Calculated properties

Formula	Space group	System	Method	Result	observed
CaC2	P-1	started as P-1 (form 1)	GGA-PBEsol	ΔEf 0.1 eV atom⁻¹	CaC2 (C11, I4/mmm): formation enthalpy -59.8 kJ/mol, or -0.207 eV/atom (298 K)
tetragonal FePd6In	No. 123	-	revTPSS	theoretical energy gap 0.0 eV	-
orthorhombic ordered Si0.5Ge0.5C7	No. 44	under biaxial strain of -1.5% in the (001) plane	PBEsol+D3(BJ)	theoretical minimum direct band gap 1.276 eV	-
monoclinic rubidium hydroxide	No. 11	-	GGA-PBE	minimum first-shell coordination distance d_min of O 0.973 Å; longest O–X distance (X = first-shell neighbor) 0.973 Å	-
tetragonal ordered Sc0.75Ga0.25N	No. 123	-	GGA-PBEsol	minimum optical phonon frequency ω_min at the Γ point (imaginary modes negative) 31.85 cm-1	-
alpha-zirconium	No. 194	+1% axial strain along [0001] at fixed cross-section	PET-OMAD-S (machine-learned potential)	minimum optical phonon frequency ω_min at the Γ point (imaginary modes negative) 66.93 cm-1	-
tetragonal LaYGa2O6	No. 123	-	r²SCAN	bulk modulus 204 GPa	-
rhombohedral ordered In0.5Al0.5Sb	No. 160	sheared by +6.75% between the [1-100] and [0001] axes	PBEsol+D3	energy difference ΔE with respect to the unstrained lattice 9.469 meV per atom; tangential stress 1.387 GPa	-